First-principles data

With HLE17, we obtain for the (010) HgCd$_{2}$O$_{3}$ surface in Imm2 (5.4 Å thin film) an ionization potential of 6.8 eV.